{"formula": "SiGe (100)", "sg": "C2/m", "case": "H-passivated thin film, t = 12.8 Å", "xc": "PBEsol", "surface energy referenced to the bulk and molecular H2 [J/m2]": 0.248}
{"formula": "hexagonal-diamond germanium (11-20)", "sg": "P63/mmc", "case": "H-passivated thin film, t = 4.0 Å", "xc": "LDA", "remark": "doubtful: it includes the strain energy of another functional's geometry", "surface energy referenced to the bulk and molecular H2 [J/m2]": 0.285}